{"formula": "near-interfacial O_i defect in an a-Al2O3/a-In3GaZn2O8 stack", "case": "in a-Al2O3 2.2 Å from interface 1, nearest neighbours 1 Al + 1 In + 1 O when q = +2, 2 Al + 1 In when q = -2", "xc": "HISS", "remark": "one site in one model; shallow levels aren't counted; the defect moves or rebonds away from this site; its depth differs with its charge", "stable charge state at the VBM of amorphous In3GaZn2O8 [e]": 2, "stable charge state at the CBM of amorphous In3GaZn2O8 [e]": -2}